Crystal & Symmetry & System & Functional & Remark & Result \\
\hline
solid Al(C9H21Si2)3 (C9H21Si2 has SMILES C[Si](C)(C)C=C[CH-][Si](C)(C)C) & - & molecular solid, P-1, 2 f.u. per primitive cell & rev-vdW-DF2 & - & Al-C bond length (avg.) 1.977 angstrom; closest intermolecular H···H contact 2.14 angstrom; minimum intermolecular C–H distance 2.87 angstrom; closest intermolecular C···C contact 3.70 angstrom \\
ordered Hf0.5Zr0.5O2 & Pc & O_i, polar orthorhombic phase, Hf and Zr in alternate (001) planes, charge -1, spin 1/2, about C1 symmetry, nucleus: Zr with 8 O at 2.07 to 2.51 Å, 2.11 Å from the atom with the most spin & HSE06 & this charge is never the stable one; the isotropic part is numerically unsure by about 3 MHz; the isotropic part lacks core polarization & ⁹¹Zr isotropic hyperfine coupling constant 15.0 MHz \\
TeCl(NCO) → TeCl + NCO (gas phase) & - & - & r2SCAN-D4//ωB97X-D3(BJ) & not checked against measurements & bond dissociation energy at 0 K 2.39 eV \\
diamond cubic Si & Fd-3m & (Al_Si + Al_Si) complex, -1 charge state, S = 1/2, near-D3d symmetry & PBEsol on HSE06 geometries & - & total aluminum spin population 0.46 electrons; total silicon spin population 0.54 electrons \\
Al2Y & Fd-3m & - & PBEsol & not checked against measurements & ballistic conductance per unit area across the (001) plane 0.436 ×10¹⁵ S/m²; ballistic conductance per unit area across the (110) plane 0.444 ×10¹⁵ S/m²; ballistic conductance per unit area across the (111) plane 0.436 ×10¹⁵ S/m²; average Sharvin conductance per unit area over all plane orientations 0.443 ×10¹⁵ S/m² \\
the aqueous equilibrium [Cu(H2O)6]²⁺ + C4H2O4²⁻ ⇌ [Cu(C4H2O4)(H2O)3] + 3 H2O & - & ligand, in any protonation state: maleate & r2SCAN-D4/SMD//B3LYP-D4 with no outer waters & the same calculation in ωB97M-V/SMD missed its lab check; the method's mean absolute error on like measurements is 8.8 log units & log10 of the complex formation constant at 25 °C 18.1 \\
LaPt & Cmcm & relaxed using the r2SCAN functional, a the shortest axis and b the longest & PBEsol & - & ballistic conductance per unit area across the (111) plane 0.710 ×10¹⁵ S/m² \\
HCl-dosed β-Si3N4(0001) with 6.0 nm⁻² NH2 and 6.0 nm⁻² NH, at HCl coverage 2.7 nm⁻² & - & periodic surface cell, 1.50 nm² in area & r2SCAN+rVV10 & - & pre-modification mean Bader charge, lifted surface N bonded to 2 added H -1.57 e; Bader charge after modification (mean), lifted surface N bonded to 2 added H -1.14 e \\
conversion of adsorbed Hf(NH2)Cl4 and adsorbed hydrogen into adsorbed Hf(NH2)Cl3 and adsorbed HCl on Hf/N-terminated HfN(100) & - & - & RPBE//rev-vdW-DF2 & the program warned about an electronic state; close to its periodic image, so may depend on the cell's size; freeing the products takes more than this barrier; only an estimate, as no saddle converged; a reactant or product has no intact minimum & reaction barrier referenced to the separately adsorbed reactants 2.47 eV \\
an O vacancy in amorphous InGaZnO4 of low density (4.75 g/cm³) & - & 168-atom sample no. 6 & HSE06 + transition-state theory with r2SCAN prefactors & a learned potential made the glass; not checked against measurements & activation energy for defect diffusion (charge +2, 100–400 °C) 1.81 eV; log10 of the diffusion pre-exponential factor D0 in cm²/s, charge state +2, 100 to 400 °C -0.1 \\
tetragonal (P42/nmc) Hf0.5Zr0.5O2 with Ge on 6.25% of the cation sites & - & clamped to the polar phase's (111) plane at 0% biaxial strain, in its own lowest orientation, one quasi-random Hf15Zr15Ge2O64 cell & HSE06 on r2SCAN+rVV10 geometries & not checked against measurements & calculated energy band gap (counting any defect levels) 5.97 eV \\
P_Ta substitutional defect in amorphous Ta4N5 & - & mean value over the sites sampled & PBEsol on r2SCAN geometries & not checked against measurements; a learned potential made the glass & substitutional formation energy referenced to bulk P and bulk Ta 1.96 eV \\
charge-compensated Al/Y co-doped polar orthorhombic Hf0.5Zr0.5O2 (Pca2_1) with Al on 3.12% and Y on 3.12% of cation sites and vacancies on 1.56% of O sites & - & zero pressure, single Hf15Zr15AlYO63 SQS realization, uniform (no nucleation or domain walls) switching through the tetragonal phase & HSE06 on r2SCAN+rVV10 geometries & not checked against measurements & barrier height for polarization switching 40.0 meV per formula unit \\
the aqueous cleavage of the Ge-Si bond of GeH(GeH3)2-SiH3 (a cluster model of SiGe) by water & - & 3 further explicit waters, in pure water, direct path with no adduct & ωB97M-V/SMD//B3LYP-D4 & this method missed its lab check & reactant-complex free energy at 25 °C, referenced to the free reactants 20.0 kJ/mol; ΔG‡ of the first step (concerted Ge–O formation and Ge–Si cleavage) measured from the separated reactants at 25 °C 201.9 kJ/mol; relative free energy of the post-cleavage intermediate carrying a new group on its center (25 °C, sum of isolated reactants set to zero) 185.3 kJ/mol; ΔGPC relative to isolated reactants (T = 25 °C) 28.9 kJ/mol \\
H loss from CCHCHCHCHC* to give CCHCHCHCC* and H* on the Si-terminated (210) facet of TiSi (axis convention b < c < a) & - & - & r2SCAN+rVV10//rev-vdW-DF2 & not checked against measurements & reaction energy with each species adsorbed separately 0.55 eV \\
ferroelectric Pca2_1 Hf0.5Zr0.5O2(001) film sandwiched between W(110) electrodes under short-circuit conditions & - & 8 cation planes thick, ordered alloy, bcc W strained to fit the film, abrupt single-domain model, polarization counted from cubic fluorite, with 1/6 O added for each outermost cation at its top interface, polarized toward the top interface, planes counted from the interface that the polarization points away from & r2SCAN+rVV10 & not checked against measurements & average atoms-in-molecules (AIM) charge per cation in cation layer 7 2.66 e; average atoms-in-molecules (AIM) charge per cation in cation layer 8 2.34 e \\
oxygen vacancy (V_O) in amorphous indium gallium zinc oxide with In:Ga:Zn = 1:4:1 & - & site mean, EF set to the CBM, μ = ½E(O2) & DD-PBE0 & a learned potential made the glass; not checked against measurements; some of its traps are shallow in r2SCAN, and may ionise in a larger cell & defect formation energy E^f[X^q] for q = 0 3.80 eV \\
wurtzite-type Al0.67Sc0.33N with boron substituted on 16.7% of the cation sites & - & zero stress, single Al24Sc16B8N48 SQS, homogeneous polarization switching via the nonpolar h-BN-like phase & r2SCAN & - & Ps = ΔP/2 along the c axis 103.5 μC/cm2 \\
wz-AlN:Sc (41.7 at.% of cations) with Sc in unbroken [0001] columns & - & Al28Sc20N48 supercell, cell shape and volume relaxed to zero stress & r2SCAN+rVV10 & - & average Born dynamical charge of Al transverse to the c axis 2.68 e; mean Born effective charge of aluminum parallel to the c axis 2.68 e; average Born dynamical charge of Sc transverse to the c axis 3.05 e; mean Born effective charge of scandium parallel to the c axis 3.31 e; average Born dynamical charge of N transverse to the c axis -2.83 e; mean Born effective charge of nitrogen parallel to the c axis -2.94 e \\
vacuum-separated HfO2 (101) slab containing 8 cation planes and constructed from the nonpolar orthorhombic structure (space group Pbcn) & - & orientation given in the axes of a 4.9 × 5.7 × 5.2 Å cell, both faces clean & r2SCAN+rVV10 & not checked against measurements & mean surface M–(μ_2-O) bond distance 2.01 angstrom; average Bader charge on surface O atoms bonded to 2 cations -1.26 e; mean surface M–(μ_3-O) bond distance 2.12 angstrom; average Bader charge on surface O atoms bonded to 3 cations -1.32 e \\
SiF2I2(ads) → SiF2I(ads) + I(ads) on Si-terminated C54-phase TiSi2(111) & - & - & harmonic transition-state theory on optB88-vdW//rev-vdW-DF2 & the same calculation in rev-vdW-DF2 missed its lab check on barriers & log10 of the forward rate constant in s⁻¹ at 200 °C 10.3; log10 of the forward rate constant in s⁻¹ at 300 °C 10.7; log10 of the forward rate constant in s⁻¹ at 400 °C 11.0; lg(k_rev/s⁻¹) at 300 °C, site-normalised, unit coverages 1.5; log10 of the fraction of gas-phase collisions with the surface that lead to reaction at 300 °C -1.7 \\
Ti2N & P42/mnm & Ge migration by the interstitial mechanism & r2SCAN & - & magnetic moment of Ge at the transition state 0.0 μB; relaxation volume ΔV_rel at the transition state 14.9 Å³; shortest Ge-Ti interatomic distance at the saddle point 2.24 angstrom; shortest Ge-N interatomic distance at the saddle point 2.61 angstrom \\
isolated system of two neutral mercury atoms & - & lowest electronic state found, relative to the separated-atom limit & scalar-relativistic Hartree-Fock & not checked against measurements & potential energy of interaction with the atoms 2.8 Å apart 0.595 eV; potential energy of interaction with the atoms 3 Å apart 0.364 eV \\
HfCl4 on GaAs(110) with full OH coverage of the top Ga atoms and full H coverage of the top As atoms (one per atom) & - & intact molecule, surface coverage 0.74 nm^-2 & r2SCAN+rVV10 & the surface is metastable, as it has a lower form; at best metastable, as a reacted form is lower in r2SCAN+rVV10 & net charge of the adsorbed species by Bader partitioning -0.10 e; adsorbate-induced shift of the vacuum level 1.32 eV \\
a-SiO2 (4.1 OH/nm²) & - & band of the skeletal bend at Si bonded to C and three O (the higher in wavenumber of 2 such; one mode per cell) at the reacting site after the step O-H* + SiPh(OMe)3 → O-SiPh(OMe)2* + MeOH, computational cell 1.5 nm² in area & PBEsol & such values missed their lab check in r2SCAN+rVV10; one small patch, and a learned potential made the glass; the product may have lower forms; less sure, as it couples to atoms that were held & band position (harmonic approximation) 744 cm-1 \\
NbAl3 & I4/mmm & interstitial hydrogen diffusion, highest saddle point for diffusion in the (001) plane, H coordinated by 2 Al and 1 Nb & r2SCAN & - & lower vibrational energy ħω of H perpendicular to the migration path (host atoms fixed) 171 meV; higher vibrational energy ħω of H perpendicular to the migration path (host atoms fixed) 201 meV \\
the aqueous cleavage of the Si-Ge bond of SiH(SiH3)2-GeH3 (a cluster model of SiGe) by F⁻ & - & 3 further explicit waters, etchant at 1 mol/L, associative path & ωB97M-V/SMD//B3LYP-D4 & this method missed its lab check; ωB97M-V's barriers for Ge and SiGe are far above those from measured etch rates & overall free-energy barrier ΔG‡ (25 °C, largest climb from the reactants or any earlier minimum) 93.1 kJ/mol; decadic logarithm of the Eyring–Polanyi rate per bond in s⁻¹ at 25 °C with etchant at 1 mol dm⁻³ -3.5; base-10 logarithm of the second-order rate constant per bond in L/(mol·s) from the Eyring equation at 25 °C and infinite dilution -3.5 \\
amorphous In-Ga-Zn-O (In:Ga:Zn = 3:1:2) & - & In atom (bonded to 5 O and 1 H; to 5 O without the defect; 1.96 Å from the defect) at interstitial H (charge -1; as H on metal; nearest metals In at 1.8 Å, In at 2.0 Å, In at 2.8 Å, In at 3.0 Å and In at 3.4 Å) & LAK on r2SCAN geometries & such values missed their lab check, which had only other elements; a learned potential made the glass; usually not the lowest form at this charge; includes a lasting rearrangement of the glass & quadrupole coupling constant C_Q of ¹¹⁵In 257 MHz \\
the aqueous reaction Si(OH)2(NH2)(N(SiH3)2) + H2O → Si(OH)3(NH2) + SiH3(NHSiH3) & - & undissociated molecules at 1 mol/L in pure water, no explicit solvent & PBE0-D3(BJ)/SMD//B3LYP-D4 & checked against only a few measurements & ΔG at 25 °C -37.6 kJ/mol \\
pristine Cu(111) & - & Br atom (bonded to 3 Cu of the surface; one of 2 alike) of reacted SnBr4 (split into Br2Sn (on Cu) and 2 × Br (on Cu)), surface coverage 1.14 nm⁻² & RPBE ΔSCF on r2SCAN+rVV10 geometries & not checked against measurements; other products may be lower & Br 3d5/2 binding energy shift relative to Br bonded to Sn in gas-phase SnBr4 (work function of the adsorbate-free surface added) -2.74 eV \\
B on Si's site with added H near the interface of HfO2/SiO2 on Si0.75Ge0.25(001) strained to Si & - & 3.1 Å into the Si0.75Ge0.25 from interface 1, the upper (001) face of Si0.75Ge0.25 against SiO2 & HSE06 & one site in one model & net magnetic moment (spin only) in charge state 0 0.00 μB \\
an isolated pair of neutral Br and I atoms & - & lowest electronic state found, the interaction energy over the bare nuclei's repulsion & scalar-relativistic r2SCAN & not checked against measurements & screening function Φ(R = 2.2 Å) -0.000120; screening function Φ(R = 2.4 Å) -0.000195 \\